Simulation summary

r²SCAN+rVV10 gives C18H20MnN4O8 (P-1) a m*_DOS (electrons) of 4.9 m_e, an effective DOS N_c (T = 300 K) of 2.8e+20 cm^-3, an energy separation to the next conduction band of the same spin of 0.26 eV, an energy separation to the opposite-spin conduction band minimum of 0.01 eV, a m*_DOS,h of 11 m_e and an effective DOS N_v (T = 300 K) of 8.6e+20 cm^-3.